DFT results

TiMo3 in Immm was studied in DFT (LDA), where its DOS near E$_F$ (about ±0.4 eV) equals 0.701 states/eV per atom.
Within DFT-PBEsol, monoclinic GaBiS$_2$ in P2/c is found to have a DOS near E$_F$ (about ±0.4 eV) of 0.124 states/eV per atom.
monoclinic Nb$_2$MoS$_6$ in Cm was studied in r²SCAN+D3(BJ), where its DOS near E$_F$ (about ±0.4 eV) equals 0.333 states/eV per atom and its maximum phonon frequency at Γ (simulation cell) equals 411.9 cm⁻¹.
Within AM05, hexagonal copper(II) sulphide in P6$_3$mc (+2.4% (0001) biaxial strain, out-of-plane dimension fixed) is found to have a DOS near E$_F$ (about ±0.4 eV) of 0.841 states/eV per atom.
Within DFT-HSE06, monoclinic Ta$_4$Zr$_3$TiSi$_4$ in C2/m is found to have a DOS near E$_F$ (about ±0.4 eV) of 0.489 states/eV per atom, a maximum phonon frequency at Γ (simulation cell) of 409.8 cm⁻¹ and a mixing energy relative to TaTiSi and TaZrSi in the I4/mmm structure of 11.02 meV/atom.
Within mBEEF, tetragonal NbCrC$_2$ in P4/mmm is found to have a DOS near E$_F$ (about ±0.4 eV) of 0.265 states/eV per atom, a spin polarization around the Fermi energy of 25.92 %, a maximum atom-resolved spin moment of 2.597 Bohr magnetons and a mixing energy relative to NbC and CrC in the Fm$\bar{3}$m structure of 3.528 meV/atom.
Within r²SCAN+D3(BJ), orthorhombic P$_2$O in Pnma is found to have a DOS near E$_F$ (about ±0.4 eV) of 0.225 states/eV per atom.
tetragonal LuMnNiGe$_2$ in I$\bar{4}$m2 was studied in DFT-HSE06, where its DOS near E$_F$ (about ±0.4 eV) equals 0.230 states/eV per atom, its spin polarization around the Fermi energy equals -2.70 % and its maximum atom-resolved spin moment equals 4.021 Bohr magnetons.